DFT results

Calculations on KVO₂(OH)₂ (space group Fdd2) with r2SCAN yield a D_calc of 2.41 g/cm3, a ΔE vs. competing phases of 18 meV/atom and a cohesive energy Ec of 4.66 eV per atom.
Calculations on Ta₃Re₂Au₂ (space group I4/mmm) with r2SCAN yield a D_calc of 18.72 g/cm3, a ΔE vs. competing phases of 58 meV/atom, a cohesive energy Ec of 6.82 eV per atom and a density of states at the Fermi level of 0.29 per eV per atom.